First-principles data

Task: estimate the HSE06 ΔSCF on r²SCAN+rVV10 geometries result for a Cl atom (bonded to Ta; Cl-Ta 2.35 Å; one of 4 alike) of intact adsorbed TaCl5 on silanol-terminated SiO2 (α-cristobalite, (101) face) with 4.9 single ≡Si–OH sites per nm² (coverage 0.61 per nm²) (remark: not checked against measurements).
Answer: Cl 2p3/2 core-electron binding energy shift (ΔCEBE) from Cl attached to Ta by a bond of 2.27 Å in gaseous TaCl5 -1.50 eV